Task: estimate the DFT-PBEsol result for LiCaMg₃B₃N₆ (No. 166) (remark: doubtful: the cell and its end members may not have kept one structure).
Answer: energy of mixing from LiCa4B3N6 and LiMg4B3N6 in the Im-3m structure -26.86 meV/atom